Calculations on a 2-atom Pd cluster on Si(111), with one CH3 on each top Si atom (lowest flat-lying form) with r2SCAN+rVV10 (remark: an atom lies within the surface; the lowest form lies wholly beneath the top layer; a lower structure may have been missed; the flat form isn't level) yield a shortest bond length to surface Si of 2.38 angstrom and an adhesion energy relative to the free cluster frozen in its supported geometry (positive = bound) of 6.02 eV.